Computed values

Within r2SCAN, Sr5Au6 (space group Cmmm, orthorhombic) is found to have a 450 nm reflectance of 43 %, a 550 nm reflectance of 41 %, a 633 nm reflectance of 46 % and a 650 nm reflectance of 48 %. Within r2SCAN, LaMgPt (space group P-62m, hexagonal) is found to have a 450 nm reflectance of 41 %, a 550 nm reflectance of 60 %, a 633 nm reflectance of 62 % and a 650 nm reflectance of 62 %. La3Rh2Au4 (space group C2/m, monoclinic) was studied in r2SCAN, where its 450 nm reflectance equals 44 %, its 550 nm reflectance equals 52 %, its 633 nm reflectance equals 53 % and its 650 nm reflectance equals 53 %. Within r2SCAN, Ba2InTeO6 (space group Fm-3m) is found to have a 450 nm reflectance of 6 %, a 550 nm reflectance of 6 %, a 633 nm reflectance of 7 % and a 650 nm reflectance of 8 %. Mo2Co (space group I4/mcm, tetragonal) was studied in r2SCAN, where its 450 nm reflectance equals 59 %, its 550 nm reflectance equals 60 %, its 633 nm reflectance equals 62 % and its 650 nm reflectance equals 62 %. Ca2Ir2GaAl (space group Ibam) was studied in r2SCAN, where its 450 nm reflectance equals 58 %, its 550 nm reflectance equals 57 %, its 633 nm reflectance equals 60 % and its 650 nm reflectance equals 60 %. Within r²SCAN+rVV10, SrLa2GeN (space group P4/mmm) is found to have a 450 nm reflectance of 45 %, a 550 nm reflectance of 38 %, a 633 nm reflectance of 39 % and a 650 nm reflectance of 38 %. Y3Pt5Si (space group Imma) was studied in r2SCAN, where its 450 nm reflectance equals 43 %, its 550 nm reflectance equals 48 %, its 633 nm reflectance equals 52 % and its 650 nm reflectance equals 53 %. La2Au6Ga3 (space group R-3c) was studied in r2SCAN, where its 450 nm reflectance equals 50 %, its 550 nm reflectance equals 56 %, its 633 nm reflectance equals 57 % and its 650 nm reflectance equals 57 %. Within r2SCAN, Ti3VGe2C2 (space group P3m1, trigonal) is found to have a 450 nm reflectance of 47 %, a 550 nm reflectance of 48 %, a 633 nm reflectance of 47 % and a 650 nm reflectance of 48 %. Rh3Zn2Ge2 (space group R-3m, rhombohedral) was studied in r2SCAN, where its 450 nm reflectance equals 43 %, its 550 nm reflectance equals 57 %, its 633 nm reflectance equals 57 % and its 650 nm reflectance equals 57 %. LaNiSiH (space group P4/nmm, tetragonal) was studied in r2SCAN, where its 450 nm reflectance equals 38 %, its 550 nm reflectance equals 45 %, its 633 nm reflectance equals 47 % and its 650 nm reflectance equals 44 %.